{"formula": "the gas-phase protolysis SiH(CH3)(OCH3)2 + CH3OH → SiH(OCH3)3 + CH4", "xc": "PW6B95-D3(BJ)//ωB97X-D3(BJ)", "remark": "the same calculation in ωB97M-V missed its lab check on activation energies", "activation enthalpy at 298 K (from separated reactants, singlet path) [kJ/mol]": 148.0}
{"formula": "gas-phase protolysis Si(CH3)3(N(CH3)2) + CH3C(O)OH → Si(CH3)3(OC(CH3)(O)) + HN(CH3)2", "xc": "ωB97M-V//ωB97X-D3(BJ)", "remark": "this method missed its lab check on activation energies", "activation enthalpy at 298 K (from separated reactants, singlet path) [kJ/mol]": 8.0}
{"formula": "gas-phase oxidative addition Ru(tmm)(CO)2 + H2S → RuH(tmm)(SH)(CO)2", "case": "tmm: trimethylenemethane", "xc": "PBE0-D3(BJ)//ωB97X-D3(BJ)", "remark": "the same calculation in ωB97M-V missed its lab check on activation energies", "activation enthalpy at 298 K (from separated reactants, triplet path) [kJ/mol]": 102.9}
{"formula": "the gas-phase protolysis Cu(hfac)(cod) + HI → Cu(cod)I + Hhfac", "case": "Hhfac: hexafluoroacetylacetone (enol), cod: 1,5-cyclooctadiene, hfac: hexafluoroacetylacetonate", "xc": "PW6B95-D3(BJ)//ωB97X-D3(BJ)", "remark": "the same calculation in ωB97M-V missed its lab check on activation energies", "activation enthalpy at 298 K (from separated reactants, singlet path) [kJ/mol]": 5.1}